{"compound": "CaMg6Ag4", "space_group": "P-6m2", "method": "DFT-r2SCAN", "absorption of a small sphere in water (400 to 700 nm) [μm²/μm³]": 21, "absorption of a small sphere in water (700 to 1350 nm) [μm²/μm³]": 1.6}
{"compound": "Sr4ZnAl", "space_group": "P4/mmm", "method": "DFT-r2SCAN", "field gradient Vzz (Zn) [×10²¹ V/m²]": 0.31, "field gradient's asymmetry (Zn)": 0.00, "quadrupole coupling size (Zn) [MHz]": 0.927, "highest NQR line (Zn) [MHz]": 0.278, "field gradient Vzz (Al) [×10²¹ V/m²]": -1.21, "field gradient's asymmetry (Al)": 0.00}
{"compound": "CuInTi4Se8", "space_group": "R3m", "method": "DFT-r2SCAN", "shear modulus [GPa]": 29.0, "Young's modulus [GPa]": 76.9, "Poisson ratio": 0.33, "density [g/cm³]": 5.34, "hydrostatic bulk modulus [GPa]": 74.3, "universal anisotropy index": 0.31}
{"compound": "TiW", "space_group": "I4/mmm", "method": "DFT-r2SCAN", "permittivity at 633 nm (ε1)": -2.0, "permittivity at 633 nm (ε2)": 17}